## Na$_2$AlO$_2$ (R$\bar{3}$m), wavelength: 633, thickness: 10
PBEsol, from the optical spectrum results
Drude plasma energy ħω_p: 3.59 eV

## ScAlTe (P4/nmm), wavelength: 800, thickness: 10
PBEsol, from the optical spectrum results
Drude plasma energy ħω_p: 4.90 eV

## BaPtSb (P$\bar{6}$m2)
r2SCAN+rVV10, from the optical spectrum results
Drude plasma energy ħω_p: 4.31 eV

## Pd$_2$Cu$_2$Zn$_3$Sn$_2$ (R$\bar{3}$m), wavelength: 800, thickness: 10
PBEsol, from the optical spectrum results
Drude plasma energy ħω_p: 6.56 eV

## Ca2AgSi3 (Fmmm)
r2SCAN, from the optical spectrum results
Drude plasma energy ħω_p: 1.93 eV

## Lu2SnO2 (I4/mmm)
r2SCAN+rVV10, from the optical spectrum results
Drude plasma energy ħω_p: 5.32 eV

## CaCrC$_2$ (P6$_3$/mmc), wavelength: 633, thickness: 10
PBE, from the optical spectrum results
Drude plasma energy ħω_p: 2.85 eV

## LuGa$_3$ (Pm$\bar{3}$m)
r2SCAN, from the optical spectrum results
Drude plasma energy ħω_p: 7.45 eV

## Hf3Hg2B4 (P-6m2)
r2SCAN+rVV10, from the optical spectrum results
Drude plasma energy ħω_p: 3.23 eV

## NbW$_2$B$_4$ (Immm)
r2SCAN, from the optical spectrum results
Drude plasma energy ħω_p: 6.35 eV

## GeNbS$_2$ (P6$_3$/mmc), wavelength: 633, thickness: 10
PBE, from the optical spectrum results
Drude plasma energy ħω_p: 3.93 eV

## Pd$_5$AlI$_2$ (I4/mmm)
r2SCAN, from the optical spectrum results
Drude plasma energy ħω_p: 2.16 eV